Calculated properties

Crystal, Case, Theory, Remark, Mean length of the N atom's bonds to the host (in the second atomic layer) [Å]
"H-covered Si(001)-2×1, strained by −1.5% in its plane", "neutral N atom on Si's site, 2.29 nm² cell", r2SCAN+rVV10, includes a rearrangement of the surface; the dopant has lost some of that site's bonds, 1.80